Simulation summary

a (11-20)-oriented Ba2MgAu surface (space group R3m) (9.5 Å thick) was studied in PBEsol, where its vacuum work function equals 2.8 eV.
A (110) surface slab of Pd3In2Sb (thickness ≈ 12 Å, indices referred to the ordered cell, Tl substituted for the outermost In) was studied in r2SCAN, where its vacuum work function equals 4.4 eV.
a (10-11)-oriented Pd2Ni2Zn3 surface (space group R-3m) (7.0 Å thick) was studied in HSEsol, where its vacuum work function equals 4.2 eV.
A (10-10) film of Be2Re (about 11 Å thick) was studied in PBEsol, where its vacuum work function equals 4.6 eV.